Simulation summary

| formula | case | functional | remark | result |
|---|---|---|---|---|
| loss of one I atom from adsorbed CH3CH2I to the Ru(0001) surface, leaving C2H5* and I*, at a fluorine precoverage of 11.8 atoms per nm² | surface cell area 1.02 nm² | optB88-vdW//rev-vdW-DF2 | the same calculation in rev-vdW-DF2 missed its lab check on clean surfaces' barriers; the layer rearranges into a higher form than its reference, and a lower one may exist; the barrier may be far too high, as the path may not begin at the reactant's lowest pose; only an estimate, as no saddle converged | reverse reaction barrier with respect to separately adsorbed products 1.49 eV |
| bare hexagonal La2O3(0001) | Cl atom (in ClF; bonded to F, and to La of the surface) of reacted ClF3 (split into ClF (on La) and 2 × F (on La)), coverage 0.83 per nm² | r²SCAN on r²SCAN+rVV10 geometries | other products may be lower; a little less sure, as it converged slowly | Bader charge of Cl with the core hole (hole charge included) 0.52 e; increase in the adsorbate's Bader electron population with the core hole (an overestimate of the charge transfer) 0.63 |
| rock-salt magnesium oxide | H–F defect pair (H_i–F_O), charge +1, spin 1/2, about C3v symmetry, nucleus: Mg with 1 H at 2.00 Å and 6 O at 2.08 to 2.16 Å, 2.0 Å from the atom with the most spin | r²SCAN on HSE06 geometries | this charge is never the stable one; the isotropic part lacks core polarization | ²⁵Mg isotropic hyperfine coupling constant 3.07 MHz; ²⁵Mg axial hyperfine parameter b (A∥ = a + 2b) -0.17 MHz |
| interstitial O near the interface of SiO2 on the polar faces of GaN | 0.8 Å into the amorphous SiO2 from interface 1, the Ga face, (0001), of GaN against SiO2, bonded to 2 Ga + 1 Si at charge +1, bonded to 1 Ga + 1 Si at charge -2 | HSE06 hybrid DFT | one site in one model; the defect moves or rebonds away from this site; this method missed its lab check | U_eff (q = 0) 1.75 eV; U_eff (q = -1) -0.27 eV |